Within r²SCAN, Ag_Mg in MgAl2O4 spinel (Fd-3m) is found to have a dNN(Ag–O) at q = +2 of 2.03 angstrom, an off-center displacement of Ag (charge state +2) of 0.01 angstrom, a dNN(Ag–O) at q = -1 of 2.13 angstrom and an off-center displacement of Ag (charge state -1) of 0.00 angstrom.